formula	space group	functional	r2SCAN phonon-mode CTE compensation ratio −α_neg/α_pos at room temperature [%]
trigonal Cu2BaS2	P-3m1	r2SCAN meta-GGA	0.0